{"formula": "Zr3Cd3O", "sg": "Fd-3m", "case": "compare: mixture", "xc": "PBEsol against the same mixture relaxed again", "formation energy with respect to competing phases (PBEsol) [meV/atom]": 33}
{"formula": "Sc2ZnN", "sg": "Cmcm", "case": "compare: mixture", "xc": "PBEsol against the same mixture relaxed again", "formation energy with respect to competing phases (PBEsol) [meV/atom]": 20}
{"formula": "Pr2CoAl4Si2", "sg": "I4/mmm", "case": "compare: mixture", "xc": "PBEsol against the same mixture relaxed again", "formation energy with respect to competing phases (PBEsol) [meV/atom]": 20}
{"formula": "YZrBi", "sg": "I4/mmm", "case": "compare: mixture", "xc": "PBEsol against the same mixture relaxed again", "formation energy with respect to competing phases (PBEsol) [meV/atom]": -8}
{"formula": "Hf5Si3", "sg": "P6_3/mcm", "case": "compare: mixture", "xc": "PBEsol against the same mixture relaxed again", "formation energy with respect to competing phases (PBEsol) [meV/atom]": 34}
{"formula": "Heusler ScNi2Al", "case": "compare: mixture", "xc": "PBEsol against the same mixture relaxed again", "formation energy with respect to competing phases (PBEsol) [meV/atom]": -6}
{"formula": "Zr4CuP", "sg": "P4/mcc", "case": "compare: mixture", "xc": "PBEsol against the same mixture relaxed again", "formation energy with respect to competing phases (PBEsol) [meV/atom]": 61}
{"formula": "Ti8GeSi7", "sg": "P-1", "case": "compare: mixture", "xc": "PBEsol against the same mixture relaxed again", "formation energy with respect to competing phases (PBEsol) [meV/atom]": 5}
{"formula": "W15IrC16", "sg": "Fmm2", "case": "compare: mixture", "xc": "PBEsol against the same mixture relaxed again", "formation energy with respect to competing phases (PBEsol) [meV/atom]": 62}
{"formula": "NbNiB3", "sg": "Cmcm", "case": "compare: mixture", "xc": "PBEsol against the same mixture relaxed again", "formation energy with respect to competing phases (PBEsol) [meV/atom]": 25}
{"formula": "η-Hf3N2", "sg": "R-3m", "case": "compare: mixture", "xc": "PBEsol against the same mixture relaxed again", "formation energy with respect to competing phases (PBEsol) [meV/atom]": -7}
{"formula": "Pd5Cd2Tl", "sg": "I4/mmm", "case": "compare: mixture", "xc": "PBEsol against the same mixture relaxed again", "formation energy with respect to competing phases (PBEsol) [meV/atom]": 7}